Au3TaSe4 (space group P-43m, no. 215) by r2SCAN+rVV10 => energy offset between the first and second valence bands 0.00 eV
Mg2In3Ga2 (space group P-1, no. 2) by DFT (r2SCAN) => absolute value of eQV_zz/h at the gallium nucleus 17.2 MHz, highest-frequency Ga NQR line 9.68 MHz
C13H18ClNO2S (space group P-1, no. 2) by r2SCAN+rVV10 shifted to the HSE06 gap => refractive index at 589 nm for light polarized at 51° to a 1.61, n (λ = 589 nm, E at 34° to b) 1.76, refractive index at 589 nm for light polarized at 41° to a 1.81
SrAu2Al5 (space group Immm, no. 71) by DFT (r2SCAN) => unscreened plasma frequency 4.89 eV, Fermi velocity vF (rms) 8.23 ×10⁵ m/s, product of resistivity and mean free path 18.1 ×10⁻¹⁶ Ω m², minimum plasma frequency 4.38 eV, maximum Drude plasma frequency 5.66 eV, resistivity × MFP along the best axis 13.9 ×10⁻¹⁶ Ω m²